Calculated properties

Crystal	Case	Functional	Remark	Result
the reaction Rh(acac)(CO)2* → Rh(acac)(CO)* + CO* on Rh(211) precovered with 1.7 acac per nm²	1.78 nm² cell, acac: acetylacetonate	r²SCAN+rVV10//rev-vdW-DF2	the same calculation in rev-vdW-DF2 missed its lab check on clean surfaces' barriers; the slab's lower magnetic state isn't used	forward activation barrier from the adsorbed reactant 0.39 eV
bare GaAs(110)	C atom (bonded to O and Co; one of 2 alike) of intact adsorbed CoCp(CO)2, coverage 0.74 per nm²	r²SCAN+rVV10	-	interatomic distance between bonded C and O atoms 1.14 Å; interatomic distance between bonded C and Co atoms 1.74 Å; height h above the top non-H atom of the adsorbate-free slab 2.7 Å
Si(001)-2×1, clean, simulated with four surface dimers per cell	neutral Al atom on Si's site, surface cell area 1.18 nm²	RPBE//r²SCAN+rVV10	r2SCAN+rVV10 missed its lab check; includes a rearrangement of the surface; may include the trapping of the dopant's carrier	energy of the atom in the second layer relative to the ninth layer -0.45 eV
gas-phase protolysis Pt(MeCp)(CH3)3 + HBr → Pt(MeCp)(CH3)2Br + CH4	-	ωB97X-D3(BJ)	-	entropy change of the reaction at 298 K and 1 bar -10.6 J/(mol K); change in zero-point energy on reaction 8.8 kJ mol⁻¹
isolated neutral Hf–Hg atom pair	lowest electronic state obtained, classical binary collision, repulsive part of the potential only, energy in the centre-of-mass frame	scalar-relativistic MP2	not checked against measurements	diffusion cross-section Q⁽¹⁾ at E = 100 eV 5.62 Å²; diffusion cross-section Q⁽¹⁾ at E = 300 eV 3.69 Å²
bilayer of boron phosphide on WSSe (Se-W-S from the bottom) sliding from AbA Ba to AbA Cb stacking	atomic planes listed from the bottom, A/B/C for anions, layers strained to share one in-plane unit cell	HSE06-D3(BJ) on r²SCAN+rVV10 geometries	not checked against measurements	change in electrostatic potential difference across the slab (vacuum above minus vacuum below) 135.9 mV; switchable 2D polarisation (half the magnitude of the change in vertical dipole per unit area) 0.602 pC/m
2H-WSe2 (P63/mmc) with V on 12.5% of the W sites (2.0×10²¹ cm⁻³)	bulk layered crystal, periodic array of neutral dopants, at the undoped r2SCAN+rVV10 lattice, no spin-orbit coupling	LAK on r²SCAN+rVV10 geometries	the same calculation in HSE06 missed its lab check	calculated energy gap change of the dopant-free host with an equal number of holes in a homogeneous neutralizing background 0.001 eV
hydroxylated anatase TiO2(001) slab with 4.7 terminally bound OH per nm² of surface	surface Ti atom (bonded to 5 O, and to N of the adsorbate; 1.5 Å below the adsorbate-free surface's top heavy atom; one of 2 alike) beside intact adsorbed Hf(NMe2)4, at a coverage of 0.78/nm²	r²SCAN ΔSCF on r²SCAN+rVV10 geometries	its lab check passed, but had no case like this; the real surface's full reconstruction is left out; its calibration, in a metal, may not carry over; at best metastable, as a reacted form is lower; less sure, as electrons probably drifted into a level that the hole pulls down; less sure for a transition metal in a compound	Ti 2p3/2 core ionization energy (relative to the vacuum level of the surface with no adsorbate, calibrated using one experimental peak) 463.07 eV
the product complex of the gas-phase protolysis Ni(CH2CHCH2)2 + CH3SH → Ni(CH2CHCH2)(CH3S) + CH3CHCH2	singlet	ωB97M-V//ωB97X-D3(BJ)	not checked against measurements	enthalpy at 298 K with respect to the infinitely separated reactants -66.9 kJ mol⁻¹
interstitial O near the interface of amorphous Al2O3 on amorphous In3GaZn2O8	1.3 Å into the amorphous Al2O3 from interface 1, bonded to 2 O at charge +2, bonded to 3 Al at charge -2	TASK	one site in one model; the glass itself may hold the carrier; includes a wider rearrangement of the stack; the defect moves or rebonds away from this site; not converged with the cell's size; its depth differs with its charge; the same calculation in HSE06 missed its lab check	trap energy ET − EV for the 0/-2 transition, with respect to the a-In3GaZn2O8 valence band 0.46 eV
hydroxylated α-cristobalite SiO2(101) (single silanols, 4.9 OH/nm²)	gain peak (mostly the O-H stretch of hydrogen-bonded OH bonded to Si) in the infrared difference spectrum (after less before, reacting groups only, field normal to the surface, 20 cm-1 line width) of the step O-SiMe3* + WF6 → O-WF5* + SiMe3F (earlier: SiMe3(NMe2) binds at O-H and loses NMe2 as HNMe2), 1.6 nm² supercell	r²SCAN+rVV10	not checked against measurements; the product may have lower forms	IR intensity gain per cell, expressed as a single line of equal peak height 20 km/mol
gaseous SnMe(NMe2)3	name: tris(dimethylamido)(methyl)tin	binary-encounter-Bethe (BEB) theory on G0W0 levels//ωB97X-D3(BJ)	not checked against measurements	total electron-impact ionization cross section at 8 eV 0.0422 Å²; total electron-impact ionization cross section at 10 eV 1.04 Å²; total electron-impact ionization cross section at 12 eV 2.37 Å²; total electron-impact ionization cross section at 15 eV 5.53 Å²; total electron-impact ionization cross section at 20 eV 13.1 Å²; total electron-impact ionization cross section at 30 eV 23.9 Å²